Calculations on Cs3 F3 O3 Te1 (space group R3) with r²SCAN shifted to the HSE06 gap yield a refractive index n (λ → ∞) of 1.62, a high-frequency relative permittivity of 2.63, a real refractive index (589 nm) of 1.64, a birefringence in the long-wavelength limit of 0.011, a refractive-index anisotropy at 589 nm of 0.011 and an Abbe's number of 50.
With r²SCAN shifted to the HSE06 gap, we obtain for CmP₅ (space group P2₁/m) a refractive index n (λ → ∞) of 3.45, a high-frequency relative permittivity of 11.9, a real refractive index (589 nm) of 3.86, a birefringence in the long-wavelength limit of 0.133, a refractive-index anisotropy at 589 nm of 0.307 and a direct absorption onset at α = 1 μm⁻¹ of 1.27 eV.
With r²SCAN shifted to the HSE06 gap + spin-orbit coupling, we obtain for Au1 Bi1 Cl6 K2 (space group P1) a refractive index n (λ → ∞) of 1.88, a high-frequency relative permittivity of 3.54, a real refractive index (589 nm) of 1.95, a birefringence in the long-wavelength limit of 0.114, a refractive-index anisotropy at 589 nm of 0.128 and an Abbe's number of 15.
Calculations on Hf2 N2 O1 (space group C2/m) with r²SCAN shifted to the HSE06 gap yield a refractive index n (λ → ∞) of 2.50, a high-frequency relative permittivity of 6.26, a real refractive index (589 nm) of 2.64, a birefringence in the long-wavelength limit of 0.420, a refractive-index anisotropy at 589 nm of 0.558 and an Abbe's number of 13.
Calculations on Cl6 Ru1 Tl1 Zn1 (space group P312) with r²SCAN+rVV10 shifted to the HSE06 gap yield a refractive index n (λ → ∞) of 2.02, a high-frequency relative permittivity of 4.07, a real refractive index (589 nm) of 2.24, a birefringence in the long-wavelength limit of 0.060, a refractive-index anisotropy at 589 nm of 0.284 and a direct absorption onset at α = 1 μm⁻¹ of 1.89 eV.
Calculations on Li1 Na3 Ni1 O6 Ru1 (space group C2) with r²SCAN+U shifted to the HSE06 gap yield a refractive index n (λ → ∞) of 2.29, a high-frequency relative permittivity of 5.24, a real refractive index (589 nm) of 2.58, a birefringence in the long-wavelength limit of 0.383, a refractive-index anisotropy at 589 nm of 0.605 and a direct absorption onset at α = 1 μm⁻¹ of 2.46 eV.
Calculations on KSr2YBr8 (space group P2/m) with r²SCAN+rVV10 shifted to the HSE06 gap yield a refractive index n (λ → ∞) of 1.73, a high-frequency relative permittivity of 3.01, a real refractive index (589 nm) of 1.77, a birefringence in the long-wavelength limit of 0.027, a refractive-index anisotropy at 589 nm of 0.029 and an Abbe's number of 32.
Calculations on Eu8(CN)(CN2)3I9 (space group P3m1) with r²SCAN+rVV10 shifted to the HSE06 gap yield a refractive index n (λ → ∞) of 2.05, a high-frequency relative permittivity of 4.18, a real refractive index (589 nm) of 2.16, a birefringence in the long-wavelength limit of 0.005, a refractive-index anisotropy at 589 nm of 0.014 and a direct absorption onset at α = 1 μm⁻¹ of 2.63 eV.
With r²SCAN shifted to the HSE06 gap + spin-orbit coupling, we obtain for Br6 Cs1 Pb2 Tl1 (space group R3) a refractive index n (λ → ∞) of 2.17, a high-frequency relative permittivity of 4.71, a real refractive index (589 nm) of 2.41, a birefringence in the long-wavelength limit of 0.049, a refractive-index anisotropy at 589 nm of 0.046 and a direct absorption onset at α = 1 μm⁻¹ of 1.84 eV.
With r²SCAN+rVV10 shifted to the HSE06 gap, we obtain for As2 K1 Na1 Pb2 (space group P3m1) a refractive index n (λ → ∞) of 3.45, a high-frequency relative permittivity of 11.9, a real refractive index (589 nm) of 4.32, a birefringence in the long-wavelength limit of 0.364, a refractive-index anisotropy at 589 nm of 1.161 and a direct absorption onset at α = 1 μm⁻¹ of 0.79 eV.
With r²SCAN shifted to the HSE06 gap + spin-orbit coupling, we obtain for Cs2PdAt2Cl4 (space group I4/mmm) a refractive index n (λ → ∞) of 2.67, a high-frequency relative permittivity of 7.15, a birefringence in the long-wavelength limit of 1.266, a refractive-index anisotropy at 589 nm of 0.150, a direct absorption onset at α = 1 μm⁻¹ of 1.20 eV and a computed absorption onset energy minus bandgap of 0.31 eV.
With r²SCAN+U shifted to the HSE06 gap, we obtain for Cs2UOI5 (space group I4mm) a refractive index n (λ → ∞) of 1.88, a high-frequency relative permittivity of 3.53, a real refractive index (589 nm) of 1.96, a birefringence in the long-wavelength limit of 0.002, a refractive-index anisotropy at 589 nm of 0.009 and an Abbe's number of 11.
With r²SCAN shifted to the HSE06 gap, we obtain for Ge2 O7 Sr1 Ti1 (space group C2) a refractive index n (λ → ∞) of 1.90, a high-frequency relative permittivity of 3.61, a real refractive index (589 nm) of 1.94, a birefringence in the long-wavelength limit of 0.037, a refractive-index anisotropy at 589 nm of 0.041 and an Abbe's number of 31.
With r²SCAN shifted to the HSE06 gap, we obtain for Eu3 O7 Sb1 (space group Cmcm) a refractive index n (λ → ∞) of 2.02, a high-frequency relative permittivity of 4.07, a real refractive index (589 nm) of 2.10, a birefringence in the long-wavelength limit of 0.054, a refractive-index anisotropy at 589 nm of 0.068 and an Abbe's number of 13.
Calculations on Al2(SeO3)3 (space group P63/m) with r²SCAN shifted to the HSE06 gap yield a refractive index n (λ → ∞) of 1.79, a high-frequency relative permittivity of 3.20, a real refractive index (589 nm) of 1.81, a birefringence in the long-wavelength limit of 0.094, a refractive-index anisotropy at 589 nm of 0.097 and an Abbe's number of 44.
Calculations on Br3 Fe1 Na1 (space group Ama2) with r²SCAN+U+rVV10 shifted to the HSE06 gap yield a refractive index n (λ → ∞) of 1.75, a high-frequency relative permittivity of 3.05, a real refractive index (589 nm) of 1.79, a birefringence in the long-wavelength limit of 0.035, a refractive-index anisotropy at 589 nm of 0.040 and an Abbe's number of 28.
With r²SCAN shifted to the HSE06 gap, we obtain for Cu2 F6 Mg1 (space group Pnnm) a refractive index n (λ → ∞) of 1.49, a high-frequency relative permittivity of 2.21, a real refractive index (589 nm) of 1.50, a birefringence in the long-wavelength limit of 0.034, a refractive-index anisotropy at 589 nm of 0.033 and an Abbe's number of 43.
With r²SCAN shifted to the HSE06 gap + spin-orbit coupling, we obtain for Bi1 Rb1 S2 (space group R3m) a refractive index n (λ → ∞) of 2.83, a high-frequency relative permittivity of 8.03, a real refractive index (589 nm) of 3.52, a birefringence in the long-wavelength limit of 0.272, a refractive-index anisotropy at 589 nm of 0.662 and a direct absorption onset at α = 1 μm⁻¹ of 1.93 eV.
With r²SCAN+rVV10 shifted to the HSE06 gap, we obtain for Bi2 Cs3 Np1 Se6 (space group C2/m) a refractive index n (λ → ∞) of 2.57, a high-frequency relative permittivity of 6.62, a real refractive index (589 nm) of 2.80, a birefringence in the long-wavelength limit of 0.155, a refractive-index anisotropy at 589 nm of 0.221 and a direct absorption onset at α = 1 μm⁻¹ of 2.57 eV.
Calculations on Br8 Ga2 Pb1 (space group C2/m) with r²SCAN+rVV10 shifted to the HSE06 gap yield a refractive index n (λ → ∞) of 1.92, a high-frequency relative permittivity of 3.68, a real refractive index (589 nm) of 1.98, a birefringence in the long-wavelength limit of 0.097, a refractive-index anisotropy at 589 nm of 0.110 and an Abbe's number of 22.
With r²SCAN+rVV10 shifted to the HSE06 gap, we obtain for C₁₂H₁₂BBrCdN₈ (space group P4/n) a refractive index n (λ → ∞) of 1.75, a high-frequency relative permittivity of 3.07, a real refractive index (589 nm) of 1.78, a birefringence in the long-wavelength limit of 0.047, a refractive-index anisotropy at 589 nm of 0.051 and an Abbe's number of 34.
With r²SCAN+U shifted to the HSE06 gap, we obtain for Fe3 O24 P6 Sb1 Sr2 (space group R3) a refractive index n (λ → ∞) of 1.73, a high-frequency relative permittivity of 2.99, a real refractive index (589 nm) of 1.76, a birefringence in the long-wavelength limit of 0.030, a refractive-index anisotropy at 589 nm of 0.031 and an Abbe's number of 30.
Calculations on Mg14 Mn1 O16 Zn1 (space group P4/mmm) with r²SCAN+U shifted to the HSE06 gap yield a refractive index n (λ → ∞) of 1.74, a high-frequency relative permittivity of 3.02, a real refractive index (589 nm) of 1.76, a birefringence in the long-wavelength limit of 0.009, a refractive-index anisotropy at 589 nm of 0.010 and an Abbe's number of 56.
With r²SCAN+rVV10 shifted to the HSE06 gap, we obtain for Ag1 Ba1 F1 Te1 (space group P4/nmm) a refractive index n (λ → ∞) of 2.45, a high-frequency relative permittivity of 6.00, a real refractive index (589 nm) of 2.65, a birefringence in the long-wavelength limit of 0.068, a refractive-index anisotropy at 589 nm of 0.116 and a direct absorption onset at α = 1 μm⁻¹ of 2.57 eV.